Calculated properties

compound  case  functional  remark  result
amorphous InGaO_x (In/Ga = 1/5)  Ga atom (bonded to 5 O; 3.77 Å from the defect) at an O vacancy holding two H (charge +2; as one H on metal and a hydroxyl; the missing O was bonded to 1 In and 2 Ga; nearest metals Ga at 1.8 Å, Ga at 1.9 Å, In at 2.3 Å, Ga at 3.1 Å and Ga at 3.3 Å)  DFT-r2SCAN  such values missed their lab check; a learned potential made the glass  quadrupole coupling C_Q of ⁷¹Ga -12.1 MHz; field-gradient asymmetry η 0.07
amorphous GaZnO_x (Ga/Zn = 5/1)  Ga atom (bonded to 5 O; 2.55 Å from the defect) at an O vacancy holding two H (charge +2; as one H on metal and a hydroxyl; the missing O was bonded to 3 Ga; nearest metals Ga at 1.8 Å, Ga at 1.8 Å, Ga at 2.5 Å, Ga at 3.3 Å and Ga at 3.4 Å)  DFT-r2SCAN  such values missed their lab check; a learned potential made the glass  quadrupole coupling C_Q of ⁷¹Ga 9.1 MHz; field-gradient asymmetry η 0.85
a-InGaZnO (In:Ga:Zn = 1:1:2)  Ga atom (bonded to 4 O; 2.97 Å from the defect) at an O vacancy (charge +2; the missing O was bonded to 2 Ga and 1 Zn; nearest metals Zn at 2.6 Å, Ga at 2.9 Å, Ga at 3.0 Å, Zn at 3.1 Å and Zn at 3.2 Å)  LAK on r2SCAN geometries  such values missed their lab check; a learned potential made the glass; includes a lasting rearrangement of the glass  quadrupole coupling C_Q of ⁷¹Ga 23.6 MHz
amorphous Ga-Zn oxide (Ga:Zn = 1:1)  Ga atom (bonded to 4 O; 2.59 Å from the defect) at interstitial H (charge +1; as a hydroxyl; nearest metals Ga at 2.4 Å, Ga at 2.5 Å, Ga at 2.6 Å, Zn at 2.9 Å and Zn at 3.1 Å)  HSE06 on r2SCAN geometries  such values missed their lab check; a learned potential made the glass; includes a lasting rearrangement of the glass  quadrupole coupling C_Q of ⁷¹Ga -15.6 MHz
amorphous InGaO_x (In/Ga = 2/1)  Ga atom (bonded to 4 O; 3.93 Å from the defect) at interstitial H (charge +1; as a hydroxyl; nearest metals In at 2.3 Å, In at 2.5 Å, In at 2.8 Å, In at 2.8 Å and In at 2.8 Å)  LAK on r2SCAN geometries  such values missed their lab check; a learned potential made the glass  quadrupole coupling C_Q of ⁷¹Ga 14.1 MHz
a-InGaZnO (In:Ga:Zn = 2:3:1)  Ga atom (bonded to 5 O at 1.84 to 2.27 Å), pristine structure from quench run 8  LAK on r2SCAN geometries  such values missed their lab check; a learned potential made the glass  quadrupole coupling C_Q of ⁷¹Ga 17.7 MHz
amorphous In-Ga-Zn oxide (In:Ga:Zn = 1:4:1)  Ga atom (bonded to 5 O; to 6 O without the defect; 2.07 Å from the defect) at an O vacancy (charge +2; the missing O was bonded to 1 In and 3 Ga; nearest metals Ga at 2.1 Å, Ga at 2.2 Å, Ga at 2.3 Å, In at 2.5 Å and Ga at 3.1 Å)  HSE06 on r2SCAN geometries  such values missed their lab check; a learned potential made the glass; includes a lasting rearrangement of the glass  quadrupole coupling C_Q of ⁷¹Ga -17.6 MHz
amorphous Ga2O3  Ga atom (with a share of the trapped electrons; neighbours O at 1.89, 1.91 and 2.00 Å; nearest metal Ga at 2.54 Å; 1.4 Å from the defect) at an O vacancy (charge 0; the missing O was bonded to 3 Ga; nearest metals Ga at 1.4 Å, Ga at 1.7 Å, Ga at 2.3 Å, Ga at 3.0 Å and Ga at 3.6 Å)  LAK on r2SCAN geometries  such values missed their lab check; a learned potential made the glass  quadrupole coupling C_Q of ⁷¹Ga -25.3 MHz; field-gradient asymmetry η 0.78